DFT results

With r2SCAN+rVV10, we obtain for the random-alloy phase of In₀.₇₅Ga₆.₂₅Te₁₀ in R32 a mean nearest-neighbor In–Ga bond distance of 2.60 Å, a mean nearest-neighbor In–Te bond distance of 2.81 Å, an average Ga–Ga nearest-neighbor distance of 2.49 Å and a mean nearest-neighbor Ga–Te bond distance of 2.64 Å.
Calculations on the random-alloy phase of LuV₀.₇₅As₀.₂₅O₄ in I4₁/amd with r2SCAN meta-GGA yield a mean nearest-neighbor V–O bond distance of 1.71 Å and a mean nearest-neighbor As–O bond distance of 1.69 Å.
Calculations on the random-alloy phase of Gd₀.₇₅Y₀.₂₅NbO₄ in C2/c with r2SCAN meta-GGA yield a mean nearest-neighbor Gd–O bond distance of 2.39 Å and a mean nearest-neighbor Y–O bond distance of 2.37 Å.
Calculations on the random-alloy phase of V₃Ge₀.₅Ga₀.₅ in Pm3̄n with r2SCAN meta-GGA yield a mean nearest-neighbor V–Ge bond distance of 2.66 Å and a mean nearest-neighbor V–Ga bond distance of 2.68 Å.
Calculations on a random alloy of Fe0.25Y0.75Pd3 in Pm-3m with r2SCAN meta-GGA yield a mean nearest-neighbor Fe–Pd bond distance of 2.79 Å and a mean nearest-neighbor Y–Pd bond distance of 2.88 Å.
With r2SCAN meta-GGA, we obtain for the random-alloy phase of CuIn₀.₃₇₅B₀.₆₂₅S₂ in I4̄2d a mean nearest-neighbor In–S bond distance of 2.44 Å and a mean nearest-neighbor B–S bond distance of 1.98 Å.
Calculations on the random-alloy phase of LaLu₀.₆₂₅Sc₀.₃₇₅O₃ in Pnma with r2SCAN meta-GGA yield a mean nearest-neighbor Lu–O bond distance of 2.20 Å and a mean nearest-neighbor Sc–O bond distance of 2.13 Å.
Calculations on the random-alloy phase of Mo₀.₇₆₂Nb₀.₂₃₈Si₂ in P6₂22 with r2SCAN meta-GGA yield a mean nearest-neighbor Mo–Si bond distance of 2.63 Å and a mean nearest-neighbor Nb–Si bond distance of 2.65 Å.
With r2SCAN meta-GGA, we obtain for the random-alloy phase of Mo₃Ge₀.₂₅Ga₀.₇₅ in Pm3̄n a mean nearest-neighbor Mo–Ge bond distance of 2.76 Å and a mean nearest-neighbor Mo–Ga bond distance of 2.76 Å.
With r2SCAN+rVV10, we obtain for a random alloy of Hg0.891Mg0.109S in F-43m a mean nearest-neighbor Hg–S bond distance of 2.55 Å and a mean nearest-neighbor Mg–S bond distance of 2.45 Å.
With r2SCAN meta-GGA, we obtain for a random alloy of Sn0.881Zr0.119O2 in P42/mnm a mean nearest-neighbor Sn–O bond distance of 2.07 Å and a mean nearest-neighbor Zr–O bond distance of 2.10 Å.
With r2SCAN+U, we obtain for the random-alloy phase of Ni₀.₁₂₅Zn₀.₈₇₅WO₄ in P2/c a mean nearest-neighbor Ni–O bond distance of 2.07 Å and a mean nearest-neighbor Zn–O bond distance of 2.10 Å.